NaBeAs in P63/mmc, (11-20) surface, 7.6 Å film; DFT (PBEsol); surface energy 0.93 J/m²
IrCoSi4 in R-3m, (11-20)-oriented surface, 5.8 Å thick; DFT (PBEsol); surface energy 1.70 J/m²
WTi5C6 in C2/m, (100)-oriented surface, 19.2 Å thick; DFT (PBE) (remark: doubtful: it includes the strain energy of another functional's geometry); surface energy 1.65 J/m²
orthorhombic PtSi in Pnma, (100) surface, 8.4 Å film; DFT (PBE); surface energy 1.58 J/m²
ordered Cd0.6Hg0.4Se in I-4m2, (100)-oriented surface, 6.5 Å thick; DFT (PBEsol); surface energy 0.30 J/m²
PtCu3 in Pm-3m, (111)-oriented surface, 6.5 Å thick; DFT (PBEsol) (remark: doubtful: it includes the strain energy of another functional's geometry); surface energy 1.73 J/m²
Ta2Nb3WC6 in C2/m, (100)-oriented surface, 14.1 Å thick; DFT (PBEsol); surface energy 3.38 J/m²
ordered Cd0.5Zn0.5O in R3m, (11-20)-oriented surface, 5.1 Å thick; DFT (PBE); surface energy 0.69 J/m²
Zr2CN in P4/mmm, (110) surface, 9.2 Å film; DFT (r2SCAN) (remark: doubtful: it includes the strain energy of another functional's geometry); surface energy 1.51 J/m²
matlockite (PbFCl), (100)-oriented surface, 8.0 Å thick; DFT-LDA; surface energy 0.42 J/m²
CoNi2Si6 in Immm, (001)-oriented surface, 5.7 Å thick; DFT (PBEsol); surface energy 1.73 J/m²
NbN in I41md, (110)-oriented surface, 4.1 Å thick; TPSS (remark: doubtful: it includes the strain energy of another functional's geometry); surface energy 2.85 J/m²
AuAg in R-3m, (10-10)-oriented surface, 5.9 Å thick; DFT (PBEsol) (remark: doubtful: it includes the strain energy of another functional's geometry); surface energy 1.46 J/m²
HfTiN2 in P-6m2, (11-20) surface, 7.6 Å film; DFT (PBEsol) (remark: doubtful: it includes the strain energy of another functional's geometry); surface energy 3.01 J/m²
ordered Sc0.25Ga0.25Al0.5N in Cm, (010)-oriented surface, 8.1 Å thick; DFT (PBE); surface energy 1.55 J/m²
ordered PtGe0.5Si0.5 in P21/m, (010)-oriented surface, 3.7 Å thick; DFT (PBEsol) (remark: doubtful: it includes the strain energy of another functional's geometry); surface energy 1.31 J/m²